Formula	Symmetry	System	Theory	Substitution energy E_sub [eV]
tetragonal Zr₂Rh₂Ag	P4/mbm	Nb(Zr), 1 in 12	PBEsol	1.06